Task: estimate the TPSS result for BaAg2As2 [I4/mmm].
Answer: reflectance at 589 nm 37.54 %, refractive index at 589 nm 2.740, extinction coefficient at 589 nm 1.887, refractive index at 193 nm 1.382 and extinction coefficient at 193 nm 1.797

Q: What does r2SCAN+rVV10 give for ordered SnS0.5Te0.5 [R-3m]?
A: The reflectance at 589 nm is 66.87 %, the refractive index at 589 nm is 4.639, the extinction coefficient at 589 nm is 4.921, the refractive index at 193 nm is 0.884 and the extinction coefficient at 193 nm is 1.711.

Task: estimate the PBEsol result for PtCoNb6 [Pm-3].
Answer: reflectance at 589 nm 67.13 %, refractive index at 589 nm 3.269, extinction coefficient at 589 nm 4.643, refractive index at 193 nm 1.445 and extinction coefficient at 193 nm 2.779

Task: estimate the PBEsol result for W2C [P-31m] (ε_biax = -2% in the (11-20) plane).
Answer: reflectance at 589 nm 48.28 %, refractive index at 589 nm 3.341, extinction coefficient at 589 nm 2.645, refractive index at 193 nm 2.140 and extinction coefficient at 193 nm 2.129

Task: estimate the HSE06 result for In3Sc4N7 [I4/mmm] (P = 6 GPa).
Answer: reflectance at 589 nm 24.47 %, refractive index at 589 nm 2.958, extinction coefficient at 589 nm 0.024, refractive index at 193 nm 2.691 and extinction coefficient at 193 nm 1.864

Task: estimate the HSE06+BSE result for SbGaO3 [Pnma].
Answer: reflectance at 589 nm 20.92 % and refractive index at 589 nm 2.686

Task: estimate the rMS-RPBEl result for GaAl2Sb2As [I4mm].
Answer: reflectance at 589 nm 68.58 %, refractive index at 589 nm 3.996, extinction coefficient at 589 nm 5.090, refractive index at 193 nm 0.683 and extinction coefficient at 193 nm 2.450

Q: What does r2SCAN give for ThRhAs [P-43m]?
A: The reflectance at 589 nm is 51.33 %, the refractive index at 589 nm is 3.267, the extinction coefficient at 589 nm is 2.940, the refractive index at 193 nm is 1.274 and the extinction coefficient at 193 nm is 2.282.

Task: estimate the PBEsol result for Mo2C [Pnma].
Answer: reflectance at 589 nm 52.23 %, refractive index at 589 nm 3.617 and refractive index at 193 nm 1.812

Task: estimate the r2SCAN result for PtSbS [P213] (at 2 GPa).
Answer: reflectance at 589 nm 36.59 %, refractive index at 589 nm 3.319, extinction coefficient at 589 nm 1.510, refractive index at 193 nm 1.883 and extinction coefficient at 193 nm 2.085

Q: What does r2SCAN-L give for Pt4Sr2Si3 [I-4m2] (ε_biax = -3% in the (100) plane) (remark: doubtful: the k-mesh, or the interpolation on it, may be too coarse)?
A: The reflectance at 589 nm is 47.63 %, the refractive index at 589 nm is 2.341 and the extinction coefficient at 589 nm is 2.592.

Task: estimate the rev-vdW-DF2 result for InB4P3N2 [R3m].
Answer: reflectance at 589 nm 30.09 %, refractive index at 589 nm 2.126, extinction coefficient at 589 nm 1.546, refractive index at 193 nm 2.470 and extinction coefficient at 193 nm 2.092

Q: What does N12 give for Co8WTiTa2 [P-4m2]?
A: The reflectance at 589 nm is 59.79 %, the refractive index at 589 nm is 3.110, the extinction coefficient at 589 nm is 3.747, the refractive index at 193 nm is 0.839 and the extinction coefficient at 193 nm is 2.407.

Q: What does PBEsol give for CoB [Pnma] (+1.5% biaxial strain in the (100) plane, other dimensions held)?
A: The reflectance at 589 nm is 60.66 %, the refractive index at 589 nm is 2.730, the extinction coefficient at 589 nm is 3.721, the refractive index at 193 nm is 2.031 and the extinction coefficient at 193 nm is 2.003.

Task: estimate the SCAN result for B2 InPd (ε_biax = +3.6% in the (110) plane).
Answer: reflectance at 589 nm 49.70 %, refractive index at 589 nm 1.780, extinction coefficient at 589 nm 2.535, refractive index at 193 nm 1.520 and extinction coefficient at 193 nm 2.196

Task: estimate the r2SCAN result for NbFeO3 [R-3c].
Answer: reflectance at 589 nm 18.75 %, refractive index at 589 nm 1.277, extinction coefficient at 589 nm 1.050, refractive index at 193 nm 2.092 and extinction coefficient at 193 nm 1.026

Q: What does PBEsol give for Al3Au2PtZr2Hf [Amm2] (ε_biax = -3% in the (001) plane)?
A: The reflectance at 589 nm is 51.65 %, the refractive index at 589 nm is 3.322, the extinction coefficient at 589 nm is 2.967, the refractive index at 193 nm is 1.726 and the extinction coefficient at 193 nm is 2.147.

Task: estimate the HSE06+BSE result for LiBSe2 [I-42d] (-0.5% [001] uniaxial strain).
Answer: reflectance at 589 nm 20.38 % and refractive index at 589 nm 2.646

Q: What does TM give for Fe2Si [P-62m]?
A: The reflectance at 589 nm is 57.90 %, the refractive index at 589 nm is 2.900, the extinction coefficient at 589 nm is 3.513, the refractive index at 193 nm is 2.014 and the extinction coefficient at 193 nm is 2.159.

Task: estimate the PBEsol result for ordered Ta3Al0.5Ga0.5 [Amm2].
Answer: reflectance at 589 nm 56.76 %, refractive index at 589 nm 3.619 and refractive index at 193 nm 1.620

Task: estimate the r2SCAN result for Ti5Si3 [P6_3/mcm].
Answer: reflectance at 589 nm 57.09 %, refractive index at 589 nm 3.143, extinction coefficient at 589 nm 3.484, refractive index at 193 nm 2.206 and extinction coefficient at 193 nm 2.220

Task: estimate the PBEsol result for SrPd3Cu2 [P6/mmm] (on the lattice of SrPd3Au2).
Answer: reflectance at 589 nm 60.53 %, refractive index at 589 nm 2.341, extinction coefficient at 589 nm 3.544, refractive index at 193 nm 0.997 and extinction coefficient at 193 nm 1.341

Q: What does r2SCAN+rVV10 give for InPt4La [Cmmm]?
A: The reflectance at 589 nm is 60.15 %, the refractive index at 589 nm is 2.811, the extinction coefficient at 589 nm is 3.700, the refractive index at 193 nm is 1.491 and the extinction coefficient at 193 nm is 1.532.

Q: What does mBEEF give for CdAl2HfO6 [P-6m2]?
A: The reflectance at 589 nm is 6.199 %, the refractive index at 589 nm is 1.656, the extinction coefficient at 589 nm is 0.085, the refractive index at 193 nm is 2.016 and the extinction coefficient at 193 nm is 0.630.